Calculated properties

| crystal | system | method | remark | result |
|---|---|---|---|---|
| B substituting for Si at the (011) twin boundary in MnP-type NiSi | one solute atom per 0.66 nm² | r²SCAN | not checked against measurements | ΔW_sep per solute atom (Rice-Wang), solute at the most stable site of either fracture surface, negative for embrittlement -0.60 eV; change in the Griffith work of interfacial separation due to the solute (most stable site on either fracture surface) -0.14 J/m2; free-surface segregation energy ΔE_seg^FS in NiSi, relative to the solute on a substitutional bulk site, for the most stable site on either fracture surface (negative = segregation favored) -0.80 eV |
| Cl in place of Ni at the Σ = 9 (221) symmetric tilt grain boundary (tilt axis [1-10]) in CsCl-type NiAl | area per solute atom of 0.74 nm² | r²SCAN | not checked against measurements; the fracture surfaces are metastable; a lower, rearranged form isn't counted; the cut leaves faces that lie above the crystal's plain ones | Rice-Wang change in work of separation per solute atom, solute left in its as-cleaved position (negative if embrittling) -4.71 eV; change in work of separation per area, solute retained at the site exposed by cleavage -1.02 J/m2; E_seg^FS (substitutional in bulk NiAl → as-cleaved surface site, negative = bound) -5.97 eV |